First-principles data

amorphous 3:1:1 indium-gallium-zinc oxide, O atom (bonded to 2 In and 1 Ga; 3.87 Å from the defect) at an O vacancy holding one H (charge -1; as H on metal; the missing O was bonded to 4 In; nearest metals In at 2.2 Å, In at 2.3 Å, In at 2.5 Å, In at 2.6 Å and Ga at 3.5 Å) by LAK on r²SCAN geometries (remark: such values missed their lab check; a learned potential made the glass; it may ionize in a larger cell; metals trap two of the electrons, and in HSE06 such forms are almost never as stable as charge +1) → oxygen-17 quadrupolar coupling C_Q -3.23 MHz
amorphous Ga-Zn oxide (Ga:Zn = 1:1), O atom (bonded to 2 Ga and 2 Zn at 1.85 to 2.14 Å), defect-free, quenched sample 4 by r2SCAN meta-GGA (remark: such values missed their lab check; a learned potential made the glass) → oxygen-17 quadrupolar coupling C_Q 3.09 MHz, electric field gradient asymmetry parameter 0.71
Ga-Zn-O in the amorphous phase (Ga:Zn at. ratio 5:1), O atom (bonded to 2 Ga and 1 Zn; 3.41 Å from the defect) at an O vacancy (charge 0; the missing O was bonded to 2 Ga and 1 Zn; nearest metals Ga at 1.6 Å, Ga at 1.6 Å, Zn at 2.3 Å, Ga at 2.9 Å and Ga at 3.2 Å) by HSE06 on r²SCAN geometries (remark: such values missed their lab check; a learned potential made the glass) → oxygen-17 quadrupolar coupling C_Q 6.16 MHz
amorphous 2:1:3 indium-gallium-zinc oxide, O atom (bonded to 1 Ga and 2 Zn at 1.84 to 1.96 Å), defect-free, quenched sample 7 by HSE06 on r²SCAN geometries (remark: such values missed their lab check; a learned potential made the glass) → oxygen-17 quadrupolar coupling C_Q 4.61 MHz
amorphous In-Zn oxide (In:Zn = 2:1), O atom (bonded to 2 In and 2 Zn; 3.55 Å from the defect) at an O vacancy (charge 0; the missing O was bonded to 3 In; nearest metals In at 1.7 Å, In at 2.1 Å, In at 3.4 Å, In at 3.6 Å and In at 3.8 Å) by r2SCAN meta-GGA (remark: such values missed their lab check; a learned potential made the glass; it may ionize in a larger cell; the sign means little, as η is near 1) → oxygen-17 quadrupolar coupling C_Q 3.40 MHz, electric field gradient asymmetry parameter 0.98
amorphous 1:3:6 indium-gallium-zinc oxide, O atom (bonded to 2 Ga and 1 Zn; 3.47 Å from the defect) at interstitial H (charge -1; as H on metal; nearest metals Ga at 1.6 Å, Ga at 2.0 Å, Ga at 2.9 Å, In at 3.0 Å and Zn at 3.3 Å) by r2SCAN meta-GGA (remark: such values missed their lab check; a learned potential made the glass; usually not the lowest form at this charge) → oxygen-17 quadrupolar coupling C_Q 5.74 MHz, electric field gradient asymmetry parameter 0.60
amorphous 1:1:2 indium-gallium-zinc oxide, O atom (bonded to 2 In and 2 Zn; 3.13 Å from the defect) at an O vacancy (charge 0; the missing O was bonded to 1 Ga and 3 Zn; nearest metals Ga at 1.4 Å, Zn at 1.7 Å, Zn at 1.7 Å, Zn at 2.3 Å and Zn at 3.3 Å) by r2SCAN meta-GGA (remark: such values missed their lab check; a learned potential made the glass) → oxygen-17 quadrupolar coupling C_Q 1.74 MHz, electric field gradient asymmetry parameter 0.64
amorphous 1:4:1 indium-gallium-zinc oxide, O atom (bonded to 1 In and 2 Ga; 3.40 Å from the defect) at an O vacancy holding one H (charge +1; as H on metal; the missing O was bonded to 2 Ga and 1 Zn; nearest metals Zn at 1.6 Å, Ga at 1.7 Å, Ga at 3.1 Å, Ga at 3.1 Å and Ga at 3.3 Å) by r2SCAN meta-GGA (remark: such values missed their lab check; a learned potential made the glass) → oxygen-17 quadrupolar coupling C_Q 3.64 MHz, electric field gradient asymmetry parameter 0.69
In-Ga-O in the amorphous phase (In:Ga at. ratio 1:1), O atom (neighbours Ga at 1.85 Å (which has 5 O), In at 2.19 Å (3 O), In at 2.27 Å (5 O), In at 2.33 Å (6 O); 2.75 Å from the defect) at an O vacancy holding one H (charge +1; as H on metal; the missing O was bonded to 3 In and 1 Ga; nearest metals In at 2.5 Å, In at 2.5 Å, In at 2.7 Å, Ga at 2.7 Å and In at 3.0 Å) by r2SCAN meta-GGA (remark: such values missed their lab check; a learned potential made the glass; includes a lasting rearrangement of the glass) → oxygen-17 quadrupolar coupling C_Q 2.37 MHz, electric field gradient asymmetry parameter 0.85
In-Ga-O in the amorphous phase (In:Ga at. ratio 1:5), O atom (of a hydroxyl; neighbours Ga at 1.90 Å (which has 4 O), Ga at 2.06 Å (5 O); H at 0.977 Å; 0.98 Å from the defect) at interstitial H (charge +1; as a hydroxyl; nearest metals Ga at 2.4 Å, Ga at 2.6 Å, Ga at 2.9 Å, Ga at 2.9 Å and In at 3.1 Å) by LAK on r²SCAN geometries (remark: such values missed their lab check; a learned potential made the glass; includes a lasting rearrangement of the glass) → oxygen-17 quadrupolar coupling C_Q 6.31 MHz, electric field gradient asymmetry parameter 0.66
amorphous In-Ga-Zn oxide (In:Ga:Zn = 3:2:1), O atom (bonded to 2 In and 2 Zn; 3.93 Å from the defect) at an O vacancy holding two H (charge 0; as two H on metals; the missing O was bonded to 2 In, 1 Ga and 1 Zn; nearest metals Zn at 1.7 Å, Ga at 2.0 Å, In at 2.8 Å, In at 2.8 Å and In at 3.2 Å) by HSE06 on r²SCAN geometries (remark: such values missed their lab check; a learned potential made the glass; includes a lasting rearrangement of the glass) → oxygen-17 quadrupolar coupling C_Q -3.24 MHz
In-Zn-O in the amorphous phase (In:Zn at. ratio 1:5), O atom (neighbours Zn at 1.93 Å (which has 4 O), Zn at 1.97 Å (4 O), Zn at 2.03 Å (4 O), In at 2.14 Å (5 O); 2.63 Å from the defect) at interstitial H (charge -1; as H on metal; nearest metals In at 1.8 Å, Zn at 1.8 Å, Zn at 2.8 Å, Zn at 2.9 Å and Zn at 3.0 Å) by HSE06 on r²SCAN geometries (remark: such values missed their lab check; a learned potential made the glass; usually not the lowest form at this charge; the sign means little, as η is near 1) → oxygen-17 quadrupolar coupling C_Q -1.51 MHz, electric field gradient asymmetry parameter 0.91
amorphous In-Ga-Zn oxide (In:Ga:Zn = 2:3:1), O atom (bonded to 2 Ga and 2 Zn at 1.84 to 2.34 Å), defect-free, quenched sample 3 by HSE06 on r²SCAN geometries (remark: such values missed their lab check; a learned potential made the glass) → oxygen-17 quadrupolar coupling C_Q -3.44 MHz
amorphous In-Ga-Zn oxide (In:Ga:Zn = 2:2:1), O atom (bonded to 1 In, 1 Ga and 2 Zn; 3.36 Å from the defect) at interstitial H (charge +1; as a hydroxyl; nearest metals In at 2.7 Å, Zn at 2.9 Å, In at 3.0 Å, Zn at 3.0 Å and In at 3.0 Å) by r2SCAN meta-GGA (remark: such values missed their lab check; a learned potential made the glass; includes a lasting rearrangement of the glass) → oxygen-17 quadrupolar coupling C_Q 3.25 MHz, electric field gradient asymmetry parameter 0.39
In-Ga-O in the amorphous phase (In:Ga at. ratio 2:1), O atom (bonded to 2 In and 1 Ga at 1.84 to 2.18 Å), defect-free, quenched sample 6 by HSE06 on r²SCAN geometries (remark: such values missed their lab check; a learned potential made the glass; the sign means little, as η is near 1) → oxygen-17 quadrupolar coupling C_Q -4.06 MHz
amorphous 5:1:3 indium-gallium-zinc oxide, O atom (bonded to 4 In; 3.57 Å from the defect) at an O vacancy (charge 0; the missing O was bonded to 4 In; nearest metals In at 1.8 Å, In at 1.9 Å, In at 1.9 Å, In at 3.6 Å and In at 3.7 Å) by LAK on r²SCAN geometries (remark: such values missed their lab check; a learned potential made the glass; the sign means little, as η is near 1) → oxygen-17 quadrupolar coupling C_Q -3.24 MHz
Ga-Zn-O in the amorphous phase (Ga:Zn at. ratio 1:5), O atom (bonded to 1 Ga and 3 Zn; 2.81 Å from the defect) at an O vacancy with one H 2.4 Å away (charge -1; as H on metal; the missing O was bonded to 4 Zn; the metals nearest to the vacant site are Zn at 1.6 Å, Zn at 1.6 Å, Zn at 1.8 Å, Zn at 2.3 Å and Zn at 3.2 Å) by HSE06 on r²SCAN geometries (remark: such values missed their lab check; a learned potential made the glass; the structure isn't a minimum in HSE06; it may ionize in a larger cell; metals trap two of the electrons, and in HSE06 such forms are almost never as stable as charge +1; the sign means little, as η is near 1) → oxygen-17 quadrupolar coupling C_Q -3.28 MHz
amorphous Ga-Zn oxide (Ga:Zn = 1:2), O atom (bonded to 1 Ga and 3 Zn; 3.61 Å from the defect) at interstitial H (charge +1; as a hydroxyl; nearest metals Zn at 2.3 Å, Zn at 2.4 Å, Ga at 2.5 Å, Zn at 2.5 Å and Zn at 2.5 Å) by LAK on r²SCAN geometries (remark: such values missed their lab check; a learned potential made the glass; the sign means little, as η is near 1) → oxygen-17 quadrupolar coupling C_Q -3.33 MHz
amorphous 1:2:1 indium-gallium-zinc oxide, O atom (bonded to 1 In and 2 Ga at 1.85 to 2.23 Å), defect-free, quenched sample 6 by HSE06 on r²SCAN geometries (remark: such values missed their lab check; a learned potential made the glass) → oxygen-17 quadrupolar coupling C_Q -3.97 MHz
amorphous In-Ga oxide (In:Ga = 1:2), O atom (bonded to 1 In and 2 Ga; 3.34 Å from the defect) (the lower in coupling of 2 such) at an O vacancy (charge 0; the missing O was bonded to 3 In and 1 Ga; nearest metals In at 1.7 Å, Ga at 2.1 Å, In at 2.3 Å, In at 2.4 Å and Ga at 3.0 Å) by r2SCAN meta-GGA (remark: such values missed their lab check; a learned potential made the glass; the sign means little, as η is near 1) → oxygen-17 quadrupolar coupling C_Q -3.17 MHz, electric field gradient asymmetry parameter 0.95
amorphous InGaZnO4 with a low mass density of 5.24 g cm⁻³, O atom (bonded to 2 Ga and 1 Zn; to 1 In, 2 Ga and 1 Zn without the defect; 3.11 Å from the defect) at an O vacancy with one H 4.2 Å away (charge -1; as H on metal; the missing O was bonded to 2 In and 1 Zn; the metals nearest to the vacant site are In at 1.6 Å, In at 1.8 Å, Zn at 2.2 Å, Zn at 2.6 Å and In at 3.4 Å) by LAK on r²SCAN geometries (remark: such values missed their lab check; a learned potential made the glass; metals trap two of the electrons, and in HSE06 such forms are almost never as stable as charge +1) → oxygen-17 quadrupolar coupling C_Q 3.96 MHz
amorphous 10:1:1 indium-gallium-zinc oxide, O atom (bonded to 2 In and 1 Zn; 3.06 Å from the defect) at interstitial H (charge -1; as H on metal; nearest metals Zn at 1.8 Å, In at 1.9 Å, In at 2.9 Å, In at 3.3 Å and In at 3.4 Å) by LAK on r²SCAN geometries (remark: such values missed their lab check; a learned potential made the glass; the structure isn't a minimum in HSE06; usually not the lowest form at this charge) → oxygen-17 quadrupolar coupling C_Q 2.09 MHz
In-Zn-O in the amorphous phase (In:Zn at. ratio 1:3), O atom (bonded to 1 In and 3 Zn; 3.67 Å from the defect) at interstitial H (charge +1; as a hydroxyl; nearest metals Zn at 2.4 Å, Zn at 2.4 Å, Zn at 2.5 Å, Zn at 2.5 Å and In at 3.0 Å) by LAK on r²SCAN geometries (remark: such values missed their lab check; a learned potential made the glass; includes a lasting rearrangement of the glass) → oxygen-17 quadrupolar coupling C_Q -1.32 MHz
amorphous Ga-Zn oxide (Ga:Zn = 2:1), O atom (bonded to 2 Ga and 1 Zn; 3.86 Å from the defect) at interstitial H (charge -1; as a hydroxyl; nearest metals Ga at 2.3 Å, Zn at 2.4 Å, Ga at 2.5 Å, Ga at 2.5 Å and Zn at 2.7 Å) by r2SCAN meta-GGA (remark: such values missed their lab check; a learned potential made the glass; metals trap two of the electrons; includes a lasting rearrangement of the glass) → oxygen-17 quadrupolar coupling C_Q 5.46 MHz, electric field gradient asymmetry parameter 0.76